Computed values

In7GaAs5Sb3 [Pm], Ge substituting for As (site 4 of 5), 1 in 10
functional: LDA
remark: doubtful: it includes the strain energy of another functional's geometry
substitution energy: 0.93 eV

cubic Laves phase YbIr2
functional: SevenNet-l3i5 (machine-learned potential)
formation energy: -0.61 eV/atom

Pd6Sn2Si, slab cut parallel to the (10-10) plane, about 12 Å thick (on the ordered crystal's own axes)
functional: OFR2
density of states within about 0.2 eV of the Fermi level: 0.314 states/eV per atom

Sc2CoGa, slab cut parallel to the (110) plane, about 9 Å thick
functional: r2SCAN
remark: not the ground state
magnetic moment: 0.15 μB/atom

ZnLaSn [I4/mmm, No. 139]
functional: PBEsol
remark: doubtful: it relaxed to a cell whose proportions differ from the given one's by over 8%
bulk modulus: 62 GPa

Zr2Pd3PtSi4 [C222, No. 21]
functional: MACE-MPA-0 (machine-learned potential)
volume: 15.8 Å³/atom

MoCoSi [Pnma]
functional: r2SCAN
density of states within about 0.4 eV of the Fermi level: 0.774 states/eV per atom

BSiGeP [P-4, No. 81]
functional: r2SCAN
formation energy: -0.11 eV/atom